r2SCAN meta-GGA predicts that Cu13Zn3 [P-6m2] has a Cu 3d partial density of states at the Fermi level per eV per Cu atom of 0.085 and a Zn 3d partial density of states at the Fermi level per eV per Zn atom of 0.007.